Computed values

| compound | space group | method | remark | result |
|---|---|---|---|---|
| NbV2B6 | P6/mmm | PET-OMAD-S (machine-learned potential) | - | lowest zone-centre optic mode frequency (negative when imaginary) 224.3 cm-1 |
| Ca2CdIn | P4/mmm | LDA | doubtful: it includes the strain energy of another functional's geometry | E_form -0.46 eV/atom |